Calculated properties

[HSE06 ΔSCF on r2SCAN+rVV10 geometries] amorphous Al2O3 with a surface fluorine density of 7.2 nm⁻², Al atom (bonded to O and 2 C, and to F of the surface) of intact adsorbed AlMe2(OiPr), surface coverage 0.90 nm⁻² (remark: not checked against measurements; one small patch, and a learned potential made the glass; the surface is metastable, as it has a lower form; a bond of the surface opens): Al 2p3/2 XPS chemical shift with respect to Al bound to O and 2 C in gas-phase dimethylaluminium isopropoxide = 0.42 eV
[r2SCAN ΔSCF on r2SCAN+rVV10 geometries] F-covered AlN(0001) (3 F per 4 topmost Al), surface Al atom (bonded to 3 N, and to Cl of the adsorbate; 1.7 Å below the adsorbate-free surface's top heavy atom; one of 2 alike) beside intact adsorbed AlCl3, surface coverage 1.00 nm⁻² (remark: its lab check passed, but had no case like this; the slab has an unscreened polarization field; partly dissociated, with a bond stretched by over 18%; the slab's own field lowers the top's lines by roughly 0.55 eV against the substrate's; at best metastable, as a reacted form is lower; a bond of the surface opens): Al 2p3/2 binding energy shift relative to the substrate peak = 0.17 eV, Al 2p3/2 core-level shift excluding final-state screening, relative to the same line of the substrate = 0.07 eV
[r2SCAN ΔSCF on r2SCAN+rVV10 geometries] (101) surface of α-cristobalite SiO2 with a single-silanol density of 4.9 nm⁻², Al atom (in C2H4Al; bonded to 2 C, and to 2 O of the surface) of the adsorbed product of the step O-AlEt2* → O-Al(CH2CH2)* + C2H6 (earlier: AlEt3 monomer binds at O-H and loses Et as C2H6), surface coverage 0.61 nm⁻² (remark: not checked against measurements; the product may have lower forms): Al 2p3/2 binding energy shift with respect to Al bound to 3 C in gas-phase triethylaluminum = 0.35 eV, initial-state part of the Al 2p3/2 shift (relative to Al bonded to 3 C in gaseous AlEt3) = 0.91 eV, final-state (screening) part of the Al 2p3/2 shift (relative to Al bonded to 3 C in gaseous AlEt3) = -0.56 eV
[PBEsol ΔSCF on r2SCAN+rVV10 geometries] bare TiN (100) substrate, Al atom (in C4H10Al; bonded to 2 C, and to N and Ti of the surface) of the adsorbed product of the step AlEt3 → AlEt2* + Et*, surface coverage 0.86 nm⁻² (remark: not checked against measurements; the product may have lower forms): core-level Al 2p3/2 binding-energy shift (relative to Al bonded to 3 C in gaseous AlEt3, after adding the adsorbate-free surface's work function) = -3.49 eV